Ni3Si in Pm-3m, Ar migration by the interstitial mechanism, at rest Ar takes a site of Si and pushes that atom out, under 1 bar of Ar, as if the solution stayed dilute and no compound formed
functional: RPBE + harmonic transition-state theory on rescaled r2SCAN geometries and vibrations
remark: not checked against measurements; the lowest interstitial has a host atom off its site, which may take a high barrier to reach; in the undisturbed crystal it would dissolve less, bind to vacancies more strongly and perhaps move faster; the small cell strains the interstitial, raising its energy; the small cell strains the saddle, raising its energy; reaching this path from the most stable site may cost more
log10 permeability in atoms/(m·s) at 100 °C: -144.8
log10 permeability in atoms/(m·s) at 400 °C: -73.4
log10 permeability in atoms/(m·s) at 800 °C: -40.3

CH3 adsorbed on the mixed cobalt/silicon-terminated (100) face of CoSi already covered with 8.5 chlorine atoms per square nanometer, 1.17 nm² cell
functional: RPBE//rev-vdW-DF2
remark: the same calculation in rev-vdW-DF2 missed its lab check on clean surfaces; the surface itself rearranges
adsorption energy E_ads (negative = bound): -0.35 eV
ΔΔE_ads vs. clean surface (positive = weaker binding): 1.43 eV

2H-MoSe2 (P63/mmc) with Re on 4.17% of the Mo sites (6.7×10²⁰ cm⁻³), bulk layered crystal, periodic array of neutral dopants, at the undoped r2SCAN+rVV10 lattice, no spin-orbit coupling
functional: r2SCAN on r2SCAN+rVV10 geometries
remark: the same calculation in HSE06 missed its lab check
optical effective mass of the undoped host in the rigid-band approximation at the same electron concentration: 0.677 m0
unscreened intraband plasma energy ħω_p of the dopant-free host with the Fermi level rigidly shifted to the same electron density: 1.17 eV

monoclinic ZrO2, space group P21/c, doped with europium (6.25% of cation sites) and containing 1.56% compensating oxygen vacancies, stress-free, one quasi-random Zr30Eu2O63 cell
functional: r2SCAN+rVV10
mean BEC of Eu: 4.00 e
mean BEC of Zr: 5.27 e
mean BEC of O: -2.64 e